gas-phase ion-pair formation e⁻ + GeMe2(tBu) → GeMe(tBu)⁺ + CH3⁻ + e⁻
functional: B2GP-PLYP-D3(BJ)//ωB97X-D3(BJ)
remark: not checked against measurements
thermochemical threshold Eth(0 K): 9.53 eV